{"formula": "clean Pt(111) surface", "case": "one impact of a neutral 14.3 eV Xe atom, incidence angle 45° from the surface normal, impact parameters 0.92 and 1.05 Å to two top-layer Pt atoms, slab at 0 K, depth measured from the topmost host atom, positive inward", "xc": "r2SCAN molecular dynamics", "remark": "one trajectory, not a mean", "potential energy change at 289 fs [eV]": 3.98}
{"formula": "Si(100)-(2×1), with one H on each dimer atom, then modified (H replaced by Br: 3.4 per nm²)", "case": "recoil ejection of Br from the surface, kick along the outward normal to the Br atom, which has 1 Br-Si bond to the surface and is outermost, 1.18 nm² cell at 0 K, one trajectory after a recoil of 5.018 eV", "xc": "r2SCAN molecular dynamics", "potential energy change at 16.19 fs [eV]": 0.78, "potential energy change at 31.59 fs [eV]": 1.63, "potential energy change at 53.59 fs [eV]": 2.69, "potential energy change at 77.79 fs [eV]": 3.50, "potential energy change at 110.79 fs [eV]": 3.88}